First-principles data

- YScAu2Cd2 [P4/mmm]: M06-SX density of states within about 0.2 eV of the Fermi energy 0.267 states/eV per atom
- tetragonal TaPt6Ga [#123]: DFT-LDA density of states within about 0.2 eV of the Fermi energy 0.212 states/eV per atom
- rhombohedral Sc3Ti2N4 [#166], lattice parameters set to Sc3Zr2N4 values: N12 density of states within about 0.2 eV of the Fermi energy 0.490 states/eV per atom
- tetragonal Ti4RuAu [#123], uniaxial ε_[001] = +3.6%, ε⊥ = 0: r²SCAN density of states within about 0.2 eV of the Fermi energy 0.544 states/eV per atom, tension-positive uniaxial stress 6.738 GPa
- monoclinic ZrTa3Pt2Ge4 [#8], +0.5% axial strain in the [001] direction: HSE density of states within about 0.2 eV of the Fermi energy 0.284 states/eV per atom, strain energy per atom 0.196 meV atom⁻¹, tension-positive uniaxial stress 0.614 GPa
- orthorhombic Mg4RhAu [#65]: HSE density of states within about 0.2 eV of the Fermi energy 0.319 states/eV per atom
- orthorhombic Mg5Ag3 [#65]: HSE density of states within about 0.2 eV of the Fermi energy 0.232 states/eV per atom
- orthorhombic ZrGe [#62], -2.25% biaxial strain in (001), no Poisson relaxation: rMS-RPBEl density of states within about 0.2 eV of the Fermi energy 0.214 states/eV per atom
- tetragonal Pu2Rh2In [#127], +2.4% axial strain in the [100] direction: TM density of states within about 0.2 eV of the Fermi energy 2.116 states/eV per atom, spin polarisation near the Fermi level 77.07 %, largest local spin magnetic moment μ_spin 4.927 μB
- monoclinic Nb2TaMo6 [#12], uniaxial ε_[100] = -4.5%, ε⊥ = 0: r²SCAN-L density of states within about 0.2 eV of the Fermi energy 0.506 states/eV per atom
- rhombohedral Ti2SiN [#166], lattice parameters set to Ti2GeN values: GGA-PBEsol density of states within about 0.2 eV of the Fermi energy 0.698 states/eV per atom, Fermi-surface average of vF 3.936 10⁵ m/s
- cubic Ag7Ge [#225], (001)-plane biaxial strain: +1%: SOGGA density of states within about 0.2 eV of the Fermi energy 0.274 states/eV per atom, strain energy per atom 0.670 meV atom⁻¹, average in-plane normal stress (+ tensile, − compressive) 0.778 GPa
- WRu3CoSi5 [P4mm], +1.2% biaxial strain in the (001) plane: mBEEF density of states within about 0.2 eV of the Fermi energy 0.465 states/eV per atom
- orthorhombic Ta3W2Nb3 [#44], at 4 gigapascals: DFT-LDA density of states within about 0.2 eV of the Fermi energy 1.037 states/eV per atom
- tetragonal SrCuMnGe2 [#119], +3% axial strain in the [001] direction: r²SCAN density of states within about 0.2 eV of the Fermi energy 0.262 states/eV per atom, spin polarisation near the Fermi level 34.14 %, largest local spin magnetic moment μ_spin 3.940 μB, orbital magnetic moment of the most magnetic element 0.012 μB, strain energy per atom 5.384 meV atom⁻¹, tension-positive uniaxial stress 2.896 GPa
- orthorhombic FeCo2PtNi4 [#47]: r²SCAN+rVV10 density of states within about 0.2 eV of the Fermi energy 0.712 states/eV per atom, spin polarisation near the Fermi level -56.73 %, largest local spin magnetic moment μ_spin 3.052 μB
- hexagonal ZnAuSb [#186], (0001)-plane biaxial strain: -3%: HSE density of states within about 0.2 eV of the Fermi energy 0.355 states/eV per atom
- hexagonal TiBi [#194], P63/mmc symmetry prior to optimization: LAK density of states within about 0.2 eV of the Fermi energy 0.886 states/eV per atom
- LaIrSbO6 [P312], -4.5% biaxial strain in the (0001) plane, other dimensions held: LDA (VWN) density of states within about 0.2 eV of the Fermi energy 0.634 states/eV per atom, spin polarisation near the Fermi level -62.64 %, largest local spin magnetic moment μ_spin 0.488 μB
- LiSc2Ni [P4/mmm]: GGA-PBEsol density of states within about 0.2 eV of the Fermi energy 0.839 states/eV per atom, Fermi-surface average of vF 2.964 10⁵ m/s
- CaAuAs [P4/nmm]: r²SCAN+D3(BJ) density of states within about 0.2 eV of the Fermi energy 0.071 states/eV per atom
- Ta5Hf3 [P4/mmm], on the lattice of Ta5Nb3: r²SCAN density of states within about 0.2 eV of the Fermi energy 1.359 states/eV per atom
- monoclinic Sn2TiTe2Se4 [#12], -3% biaxial strain in (001), no Poisson relaxation: r²SCAN+rVV10 density of states within about 0.2 eV of the Fermi energy 0.375 states/eV per atom, strain energy per atom 19.79 meV atom⁻¹, average in-plane normal stress (+ tensile, − compressive) -4.014 GPa
- monoclinic Mo2WSe6 [#12]: r²SCAN+rVV10 density of states within about 0.2 eV of the Fermi energy 0.511 states/eV per atom
- tetragonal SrGa6 [#123]: HSE density of states within about 0.2 eV of the Fermi energy 0.264 states/eV per atom
- CaCrRh2 [P4/mmm], at 9 GPa: WC density of states within about 0.2 eV of the Fermi energy 0.761 states/eV per atom, Fermi-surface average of vF 3.323 10⁵ m/s, spin polarisation near the Fermi level 27.73 %, largest local spin magnetic moment μ_spin 1.665 μB
- monoclinic Ru4NiAl5 [#12]: DFT-LDA density of states within about 0.2 eV of the Fermi energy 0.521 states/eV per atom
- tetragonal NpFe2Si2 [#139], +4.5% biaxial strain in (001), no Poisson relaxation: LDA (VWN) density of states within about 0.2 eV of the Fermi energy 3.511 states/eV per atom, largest local spin magnetic moment μ_spin 0.000 μB
- tetragonal La2NiCd4Ge2 [#139], lattice parameters set to La2NiAl4Ge2 values: GGA-PBEsol density of states within about 0.2 eV of the Fermi energy 0.456 states/eV per atom
- rhombohedral Pt4GeSe5 [#166]: SOGGA (remark: doubtful) density of states within about 0.2 eV of the Fermi energy 0.460 states/eV per atom
- hexagonal MgZnGe [#194]: r²SCAN (remark: doubtful) density of states within about 0.2 eV of the Fermi energy 0.109 states/eV per atom
- tetragonal HfTa2Fe3 [#123]: r²SCAN density of states within about 0.2 eV of the Fermi energy 0.597 states/eV per atom, spin polarisation near the Fermi level 53.55 %, VRH shear modulus G 86.11 GPa, isotropic Young's modulus in the Voigt–Reuss–Hill (VRH) scheme 223.7 GPa, elastic stiffness constant C11 329.0 GPa, elastic stiffness constant C12 117.4 GPa